According to r2SCAN, FeTaB<sub>4</sub> [P6/mmm] has a V<sub>zz</sub>(Ta) of 11.8 ×10²¹ V/m², a Ta quadrupolar asymmetry parameter η<sub>Q</sub> of 0.02, a magnitude of e²qQ/h at the Ta site of 906 MHz, a highest-frequency Ta NQR line of 194 MHz, a V<sub>zz</sub>(Fe) of -5.05 ×10²¹ V/m² and a Fe quadrupolar asymmetry parameter η<sub>Q</sub> of 0.70.
At the r²SCAN+rVV10 shifted to the HSE06 gap level, C<sub>18</sub>H<sub>12</sub>N<sub>2</sub>NiS<sub>2</sub> [P2<sub>1</sub>/c] shows a calculated excess of the optical onset over the energy gap of 0.24 eV, a direct-transition absorption onset at α = 10 × 10⁴ cm⁻¹ of 2.27 eV, a coefficient of direct absorption for 589 nm light of 3.2 per μm and a limiting efficiency of a 0.5-micrometre-thick solar cell based on the direct absorption spectrum of 20.6 %.
According to r2SCAN, GaNi<sub>14</sub>P [P4/mmm] has a number of electrons in occupied 3d states per Ni atom of 8.8, an occupied Ni 3d band centre relative to E<sub>F</sub> of -2.29 eV, a number of electrons in occupied 4s states per Ga atom of 1.3, an occupied Ga 4s band centre relative to E<sub>F</sub> of -8.07 eV, a number of electrons in occupied 4p states per Ga atom of 2.7 and an occupied Ga 4p band centre relative to E<sub>F</sub> of -4.60 eV.
According to r²SCAN+rVV10, HgBr [I4/mmm] has an average atomic basin volume of mercury from Bader analysis of 27.4 Å³ and an average atomic basin volume of bromine from Bader analysis of 32.3 Å³.
According to r2SCAN, NiU<sub>6</sub> [I4/mcm] has a Fermi-level density of states of 1.78 per eV per atom.
According to r2SCAN, Fe2Pd7Pt2 [P-1] has a Fermi-level density of states of 0.64 per eV per atom.
At the r²SCAN shifted to the HSE06 gap level, YBi2ScO6 [R3] shows a zero-frequency electronic refractive index of 2.23, an ε<sub>∞</sub> of 4.98, an index of refraction n for 589 nm light of 2.31, a Δn (long-wavelength limit) of 0.036, a birefringence value (Δn) at λ = 589 nm of 0.045 and an Abbe number of 22.
At the r²SCAN+U level, Mn<sub>7</sub>O<sub>12</sub> [Im-3] shows a reflectivity at 450 nm of 28 %, a reflectivity at 550 nm of 22 %, a reflectivity at 633 nm of 25 % and a reflectivity at 650 nm of 25 %.
At the r2SCAN level, AgSr<sub>2</sub> [I4/mcm] shows an unscreened Drude ħω_p of 3.61 eV, a position of the lowest plasmon resonance of 4.38 eV, a transparency window width above the plasmon energy of 0.00 eV, a Q<sub>LSP</sub> (−ε′/ε″) at 633 nm of 1.3, a percentage of solar radiation absorbed by an opaque slab of 32 % and a luminous transmittance of a 10 nm thick film of 54 %.
According to r2SCAN, Co4In [I4/m] has a real part of the relative permittivity at 633 nm of -6.7 and an imaginary part of the dielectric function at 633 nm of 17.
According to r2SCAN, AlCuLa<sub>2</sub>Se<sub>5</sub> [Cmc2<sub>1</sub>] has a B/G ratio of 1.93, a v<sub>l</sub> of 4.30 km/s, a transverse wave speed c<sub>T</sub> of 2.38 km/s, an average elastic wave velocity v<sub>m</sub> of 2.65 km/s, a T<sub>Debye</sub> of 273 K and a κ<sub>ph</sub>,min of 0.60 W/(m·K).
At the r²SCAN+rVV10 level, SrBa<sub>3</sub>Br<sub>8</sub> [I4/mmm] shows a d<sub>NN</sub>(Sr–Br) of 3.22 Å and a d<sub>NN</sub>(Ba–Br) of 3.31 Å.